Calculations on Sn(Nb) in cubic Laves phase Cr2Nb (1 of 8 replaced) with DFT (r2SCAN) yield a lattice constant a of 6.914 Å, an average nearest-neighbor distance at the 16-coordinate dopant site of 2.891 Å and a relative change in volume per atom of -0.001 %.

With DFT (PBEsol), we obtain for CsF7HI (100) (space group P-1) (thickness t = 10.2 Å) a surface energy per unit area of 0.13 J/m2.

Calculations on Sb substituting for Sn in Au2Cu2Sn (space group P4/mbm) (1 in 6) with DFT (PBEsol) yield an electronic density of states near the Fermi level (within about 0.4 eV) of 0.270 states/eV per atom.

Calculations on BiCl6CoRb (11-20) (space group P312) (thickness t = 6.7 Å) with HISS yield a net magnetic moment μ of 0.33 Bohr magnetons per atom.

Calculations on Ge substituting for Al (site 2 of 2) in InGaAl2P4 (space group I-4) (1 in 10) with PET-OMat-S (machine-learned potential) yield a substitution energy of 1.46 eV.

Calculations on In(Na) (6-fold site) in AuNa2Sn3 (space group P63/mmc) (1 of 8 replaced) with r2SCAN+rVV10 yield a calculated HOMO-LUMO energy gap ΔE_HL of 0.000 eV.

Calculations on GaGeMn4 (space group Cmcm) with rev-vdW-DF2 yield a net magnetic moment μ of 1.86 Bohr magnetons per atom.

Calculations on Zr(Hf) in Hf2Mg2Pt3 (space group R-3m) (1 of 8 replaced) with DFT (r2SCAN) yield an electronic density of states near the Fermi level (within about 0.4 eV) of 0.422 states/eV per atom.